Simulation summary

Calculations on model 2 of the a-SiO2/a-InGaZnO4 interface with a nearby O vacancy and added H (a-SiO2 side of interface 2, d = 1.8 Å) with TASK (remark: one site in one model; shallow levels aren't counted; the passivant doesn't stay bonded at the defect; includes a wider rearrangement of the stack; its depth differs with its charge) yield a stable charge state at the a-InGaZnO4 VBM of 3 e and a charge state of lowest formation energy at the conduction band minimum of amorphous InGaZnO4 of 1 e.
With TASK, we obtain for an O vacancy with added 2 H near the interface of amorphous Al2O3 on amorphous InGaZnO4 (2.5 Å into the amorphous InGaZnO4 from interface 2) (remark: one site in one model; shallow levels aren't counted; the passivant doesn't stay bonded at the defect; includes a wider rearrangement of the stack) a stable charge state at the a-InGaZnO4 VBM of 4 e and a charge state of lowest formation energy at the conduction band minimum of amorphous InGaZnO4 of 2 e.